Simulation summary

MgO3Zn2 (I4/mmm, No. 139), +2.25% biaxial strain in the (001) plane, other dimensions held by DFT-r2SCAN → mean distance to the nearest neighbour 2.120 Å, shortest distance from Zn to its first shell of neighbours 2.128 Å, longest distance from Zn to its first shell of neighbours 2.175 Å
In2CF2 (P-3m1) by revTPSS → formation energy -0.82 eV/atom
Y2Zn2NiPtGe4 (C222) by PET-OMat-S (machine-learned potential) → formation energy -0.61 eV/atom
Cs2O5S2 (P1, No. 1) by DFT (LDA) → volume 20.3 Å³/atom
CaSiSnZn2 (I-4m2, No. 119) by DFT-HSE06 → computed band gap 0.00 eV
C5Si2Ta2Ti (P3m1, No. 156), -3% biaxial strain in the (11-20) plane by DFT-PBEsol → lowest optical phonon at the zone centre (negative if imaginary) 49.49 cm⁻¹
L12 CrPd3 (Pm-3m) by WC → computed band gap 0.00 eV
CHf2Sb (P6_3/mmc, No. 194) by DFT-r2SCAN → volume 17.3 Å³/atom